Simulation summary

4-atom Fe cluster on clean Si(100), p(2×2) asymmetric-dimer reconstruction, not reacted with the substrate by r2SCAN+rVV10 (remark: this method missed its lab check; an atom lies within the surface; may include a change of the surface itself; the lowest form lies wholly beneath the top layer; the two forms lie at unlike depths, so it's no preference of shape; rests on an intact structure that is metastable against reacting with the surface; its magnetic state differs between methods; the flat form isn't level) => energy of the heaped or upright form less the flat-lying form 0.24 eV
3-atom Bi nanocluster on a bare rutile TiO$_{2}$(110) support, not reacted with the substrate by r2SCAN+rVV10 (remark: this method missed its lab check; depends on the slab's thickness) => energy of the heaped or upright form less the flat-lying form 1.18 eV
a 6-atom In cluster on monolayer MoTe2, unreacted with the surface by HSE06+D3(BJ)//r2SCAN+rVV10 (remark: the same calculation in r2SCAN+rVV10 missed its lab check) => energy of the heaped or upright form less the flat-lying form 0.43 eV